DFT results

HISS predicts that the (11-20) surface of Al3RhS6 (R-3) (t_film = 6.0 Å) has a calculated bandgap energy of 1.82 eV.

r2SCAN predicts that NiCoSi2 (Pmc21) has a calculated bandgap energy of 0.00 eV.

evGW0@PBEsol predicts that ordered In0.25Al0.75P0.75As0.25 (Pm) has a calculated bandgap energy of 2.36 eV.

HSE06 predicts that Ru3Zr3Ge2Si (P-62m) has a calculated bandgap energy of 0.00 eV.

HSEsol predicts that the (010) surface of WTi2VC4 (C2/m) (7.5 Å film) has a calculated bandgap energy of 0.00 eV.

HSE06 gives the (11-20) surface of Ca2BaBr6 (P-31m) (t_film = 14.7 Å) a calculated bandgap energy of 5.51 eV.

HSE06 predicts that the (10-11) surface of Ru7Nb6 (R-3m) (t_film = 4.4 Å) has a calculated bandgap energy of 0.00 eV.

HSE06 gives the (11-20) surface of potassium hexafluoroiridate(V) (KIrF6) (R-3m) (t_film = 7.6 Å) a calculated bandgap energy of 1.95 eV.

HSE06 gives the (001) surface of Sc3GeS2 (Immm) (t_film = 11.2 Å) a calculated bandgap energy of 0.00 eV.

evGW@r2SCAN predicts that ordered In0.5Ga0.5S (I4/mcm) (remark: doubtful) has a calculated bandgap energy of 0.83 eV.

HSE06 gives the (110) surface of NiPt3W (C2/c) (t_film = 8.4 Å) a calculated bandgap energy of 0.00 eV.

GW (G₀W₀@r2SCAN) predicts that ordered Ga2Se2Te0.5S0.5 (Pmm2) has a calculated bandgap energy of 3.09 eV.

PBEsol gives the (010) surface of ordered In0.4Al0.6P0.8Sb0.2 (Cm) (t_film = 4.1 Å) a calculated bandgap energy of 1.82 eV.

HSE06 predicts that SrAg2AlSe4 (I222) has a calculated bandgap energy of 0.00 eV.

HSE06 gives the (100) surface of Zn9Hf2Sc (C2/m) (t_film = 8.4 Å) a calculated bandgap energy of 0.00 eV.

HISS gives Ni2PdCo (P3m1) a calculated bandgap energy of 0.00 eV.

LDA predicts that AlHg2AgS4 (Ama2) has a calculated bandgap energy of 0.35 eV.

PBEsol+DMFT predicts that the (111) surface of Mn8N (Fm-3m) (12.4 Å film) has a calculated bandgap energy of 0.00 eV.

HISS gives the (100) surface of BaPb2F5I (P4/nmm) (12.0 Å film) a calculated bandgap energy of 4.19 eV.

r2SCAN predicts that GaPtCa (P-6m2) has a calculated bandgap energy of 0.00 eV.

HSE06 gives the (100) surface of InGaSSe (Pmn21) (3.9 Å film) a calculated bandgap energy of 1.79 eV.

HSE06 gives the (10-10) surface of In6Ag3Sr2 (P-62m) (t_film = 14.6 Å) a calculated bandgap energy of 0.00 eV.

r2SCAN+D3(BJ) gives RhSeSO8 (Cm) a calculated bandgap energy of 0.00 eV.

GW (G₀W₀@r2SCAN) predicts that HfSi6C7 (Imm2) has a calculated bandgap energy of 1.50 eV.